Computed values

## Ti4FeCu3 intermetallic (No. 123)
r²SCAN results
remark: doubtful
computed VBM–CBM gap: 0.00 eV